DFT results

- Sn3Pd2IrLa3(10-10) surface (No. 189), 19.6 Å thick film: r2SCAN+SOC average DOS within approximately ±0.2 eV of the Fermi level 0.401 states/eV per atom